Simulation summary

- Bi at an Ta site in a-Ta₃₆Si₁₄N₅₀, mean across local environments, one per site: RPBE on r2SCAN geometries (remark: not checked against measurements; a learned potential made the glass; the glass settled further at some sites; only 1 site gave a value) ΔE_sub, reference: bulk Bi, bulk Ta 4.28 eV
- C in place of one Ru atom 4.6 Å below the Ru(10-10) surface, C relaxes off the site: BEEF-vdW on rescaled rev-vdW-DF2 geometries (remark: the same calculation in rev-vdW-DF2 missed its lab check on pure metals) C-on-Ru formation energy E_form (chemical potentials: gas-phase CH₄ − 2 H₂ for C, elemental solid for Ru) 4.56 eV
- substitutional In at the W site 3.1 Å below the Si-terminated (112) surface of tetragonal WSi₂: r2SCAN+rVV10 on rescaled rev-vdW-DF2 geometries (remark: the same calculation in rev-vdW-DF2 missed its lab check on pure metals; metastable, as a structure with a displaced host atom lies lower) E_subst for In replacing W, with μ(In) = E(InH₃, gas) − (3/2)E(H₂, gas) and μ(W) = E(solid W) per atom 1.78 eV, solute segregation energy (zero at the corresponding site 5.1 Å deep, negative where this site is more stable) -0.55 eV
- S in place of one Rh atom 4.3 Å below the Al/Rh-terminated RhAl(110) surface: r2SCAN+rVV10 on rescaled rev-vdW-DF2 geometries (remark: the same calculation in rev-vdW-DF2 missed its lab check on pure metals) E_f(S_Rh) referenced to H₂S(g) − H₂(g) and solid Rh 4.18 eV